DFT results

* Mo2WNbTa2 (Cmm2, no. 35), Sn_Nb defect, on 1 of 4 sublattice sites: DFT-PBEsol energy of substitution 0.81 eV
* Pb2PtLi6 (P-62m, no. 189), Ge_Pb defect, on 1 of 6 sublattice sites: DFT-PBEsol (remark: doubtful) energy of substitution -0.07 eV
* PdAu (R-3m), Pt substituting for Au, under -0.5% of biaxial strain in the (0001) plane ({111} on the underlying cubic axes), 1 in 16: DFT-PBEsol energy of substitution 0.38 eV
* MoW2Si6 (C222, no. 21), Mo-site vanadium, on 1 of 4 sublattice sites: PET-MAD-S 1.6 (machine-learned potential) energy of substitution -0.24 eV
* Al8As7Sb (C2, no. 5), Sn_Al defect (site 2 of 4), on 1 of 16 sublattice sites: DFT (LDA) (remark: doubtful: it includes the strain energy of another functional's geometry) energy of substitution 1.72 eV
* MnSiN2 (Pna21), Sb substituting for Si, 1 in 8: PET-OMat-S (machine-learned potential) energy of substitution 4.99 eV
* Al5Zn2 (C2/m, no. 12), Sn_Zn defect, +1.5% biaxial strain in the (001) plane (cubic {311}), 1 in 10 substituted: PET-OMAD-S (machine-learned potential) energy of substitution 0.32 eV
* GaAlN2 (P3m1), Si substituting for N (site 6 of 6), 1 in 24: DFT-PBEsol energy of substitution 6.30 eV
* Ga3NP2 (P3m1), As substituting for N, 1 in 4: SevenNet-l3i5+D3(BJ) (machine-learned potential) energy of substitution -0.66 eV
* Hf2Zr2N3 (R3m), Bi substituting for Hf (6-fold site), 1 in 8: PET-OMAD-S (machine-learned potential) energy of substitution 6.50 eV
* GeSi5N8 (I-4, no. 82), O_N defect (next to 1 Ge and 2 Si), on 1 of 16 sublattice sites: DFT (LDA) (remark: doubtful: it includes the strain energy of another functional's geometry) energy of substitution -0.24 eV
* InAl2N3 (Cm), S substituting for N (site 2 of 6), 1 in 18: DFT-r2SCAN (remark: doubtful) energy of substitution 3.18 eV